DFT results

bare Cu(100), surface Cu atom (bonded to 8 Cu, and to N and Si of the adsorbate; level with the adsorbate-free surface's top heavy atom) beside reacted trisilylamine (split into H8NSi3 (on Cu) and H (on Cu)), coverage 0.99 per nm²
functional: r2SCAN+rVV10
remark: other products may be lower
shortest Cu–Cu bond length: 2.47 Å
length of the longest copper–copper bond: 2.61 Å
bond length between surface Cu and adsorbate N: 2.24 Å
bond length between surface Cu and adsorbate Si: 2.48 Å